Computed values

Task: estimate the r2SCAN+rVV10 on rescaled rev-vdW-DF2 geometries result for P in place of one Ti atom in the top plane of the Si/Ti-terminated C54-TiSi2(131) surface (c > b > a cell setting) (remark: the same calculation in rev-vdW-DF2 missed its lab check on pure metals; metastable, as the impurity lies lower away from the site).
Answer: substitution energy of P for Ti (P referenced to gas-phase PH3 minus 3/2 H2, Ti to solid Ti) 1.16 eV and segregation energy relative to the equivalent site 4.6 Å below the surface (negative if this site is favored) -2.72 eV